Simulation summary

[B2GP-PLYP-D3(BJ)//ωB97X-D3(BJ)] dissociative electron attachment to gas-phase CH2FCF2 yielding F⁻ and CH2FCF, parent molecule: 1,1,2-trifluoroethyl radical (remark: not checked against measurements): minimum energy thermochemically required for the reaction at 0 K = 1.28 eV
[B2GP-PLYP-D3(BJ)//ωB97X-D3(BJ)] formation of the PH3⁺/BCl2⁻ ion pair in electron collisions with free BCl2(PH3) molecules (remark: not checked against measurements): minimum energy thermochemically required for the reaction at 0 K = 9.32 eV
[B2GP-PLYP-D3(BJ)//ωB97X-D3(BJ)] the gas-phase dissociative ionization e⁻ + InH(NH2)2 → InH(NH2) + NH2⁺ + 2 e⁻ (remark: not checked against measurements): minimum energy thermochemically required for the reaction at 0 K = 14.22 eV
[B2GP-PLYP-D3(BJ)//ωB97X-D3(BJ)] gas-phase dissociative ionization e⁻ + WCp(CO)2 → WCp(CO) + CO⁺ + 2 e⁻ (remark: not checked against measurements; a ground state's spin is unsure): minimum energy thermochemically required for the reaction at 0 K = 16.75 eV
[CCSD(T)//ωB97X-D3(BJ)] electron-impact cracking of SeBr4 gas to SeBr3⁺ + Br + 2e⁻ (remark: not checked against measurements): minimum energy thermochemically required for the reaction at 0 K = 9.04 eV
[r2SCAN-D4//ωB97X-D3(BJ)] gas-phase electron-impact dissociative ionization GaF3(C2H4) + e⁻ → F⁺ + GaF2(C2H4) + 2e⁻ (remark: not checked against measurements): minimum energy thermochemically required for the reaction at 0 K = 22.60 eV
[PBE0-D3(BJ)//ωB97X-D3(BJ)] gas-phase dissociative electron attachment e⁻ + MoCp(CO) → Mo(CO) + Cp⁻ (remark: not checked against measurements; a ground state's spin is unsure): minimum energy thermochemically required for the reaction at 0 K = 2.25 eV
[B2GP-PLYP-D3(BJ)//ωB97X-D3(BJ)] dissociative electron attachment to gas-phase BCl2(AsH3) yielding Cl⁻ and BCl(AsH3) (remark: not checked against measurements; a ligand is only loosely held, with no true bond): minimum energy thermochemically required for the reaction at 0 K = 0.39 eV
[CCSD(T)//ωB97X-D3(BJ)] the gas-phase ion-pair formation e⁻ + AlCl2(OEt) → AlCl2⁻ + OEt⁺ (rearranged) + e⁻ (remark: not checked against measurements): minimum energy thermochemically required for the reaction at 0 K = 8.90 eV
[ωB97M-V//ωB97X-D3(BJ)] gas-phase dissociative electron attachment e⁻ + CoCp2 → CoCp + Cp⁻ (remark: not checked against measurements; a ground state's spin is unsure): minimum energy thermochemically required for the reaction at 0 K = 1.73 eV
[PBE0-D3(BJ)//ωB97X-D3(BJ)] gas-phase dissociative electron attachment e⁻ + MnMe2 → MnMe⁻ + CH3 (remark: not checked against measurements): minimum energy thermochemically required for the reaction at 0 K = 1.95 eV
[ωB97M-V//ωB97X-D3(BJ)] gas-phase dissociative electron attachment e⁻ + ZrCl3(OSiMe3) → ZrCl2(OSiMe3) + Cl⁻ (remark: not checked against measurements): minimum energy thermochemically required for the reaction at 0 K = 1.42 eV